Al3Ni2U (No. 65), lanthanum substitutional on uranium (La_U), on 1 of 6 sublattice sites by GGA-PBEsol -> cell length a 5.159 angstrom, cell length b 8.931 angstrom, lattice parameter c 4.002 angstrom, average distance from the dopant site to its 18 nearest neighbors 3.217 angstrom, ΔV_atom/V_atom 1.526 %